DFT results

- Zn2SiO4 (zinc silicate) [I-42d], Ag_Si, 1 out of 8: r²SCAN substitutional energy 12.3 eV
- Ga3Pt4CaSr2 [P-4m2], V_Pt (q = 0) (site 1 of 3), 30 atoms/cell: r²SCAN mean density of states in a window of roughly ±0.4 eV centred on EF 0.458 states/eV per atom
- UB2C [Pmma], (001) surface, 8.1 Å film: SG4 (remark: doubtful: it includes the strain energy of another functional's geometry) specific surface energy 3.6 J/m2
- Ni3Cu2Ge2 [R-3m]: PBEsol elastic constant C33 242.2 GPa, elastic constant C44 37.48 GPa, isotropic Poisson ratio (VRH) 0.368, polycrystalline longitudinal elastic wave velocity vl 5.064 km/s, speed of sound (shear waves, polycrystal) 2.317 km/s, Debye temperature ΘD from the average sound velocity 340.1 K
- BiIrP(110) [P21/c], 8.6 Å thin film: HSE06 WF 4.2 eV
- HfO2 (hafnium oxide) [P42/nmc], (101) facet, 5.8 Å thin film: r2SCAN+D3(BJ)-ATM ionization potential 6.9 eV
- Pd8Cr(100) [I4/mmm], 4.1 Å thin film: PBEsol (remark: not the ground state) WF 4.8 eV
- Al4Cu3Ag2Ti [Cm]: r²SCAN mean density of states in a window of roughly ±0.4 eV centred on EF 0.472 states/eV per atom
- VNb8 [C2/m]: GFN1-xTB (tight binding) volume per atom 18 A^3/atom
- beta-KP2BiSe6, V_Se (q = 0) (site 2 of 6), 40 atoms/cell: HSE06 mean radial displacement of the defect's first coordination shell (positive outward) -0.389 Å, maximum host-atom displacement Δr_max 0.398 Å
- KScO2 [P63/mmc], P substituting for O, 1 in 16: r²SCAN calculated widest band gap in the vicinity of the Fermi level 2.217 eV, calculated HOMO-LUMO energy gap ΔEHL 0.000 eV
- Sc3PtAu2In3 [P31m], Zn substituting for In, 1 in 9: LDA mean density of states in a window of roughly ±0.4 eV centred on EF 0.552 states/eV per atom
- CuPtZr4 [P4/mmm]: rVV10 mean density of states in a window of roughly ±0.4 eV centred on EF 0.730 states/eV per atom
- wolframite-type gallium tantalate, Cr_Ta, 1 out of 8: PBEsol total spin magnetic moment of the cell 1 μB, largest single-site spin moment (m_max) 0.834 μB
- Ti2LaSrO6 [Pmn21], N_O (site 3 of 4), 1 out of 24: r²SCAN substitutional energy 2.9 eV
- 1T-platinum disulfide, Co_Pt, 16.7% Co doping: r2SCAN+rVV10 lattice parameter a 3.532 Å, unit cell dimension c 4.869 Å, avg. dopant–NN distance (6 neighbors) 2.280 Å, relative change in mean atomic volume -6.072 %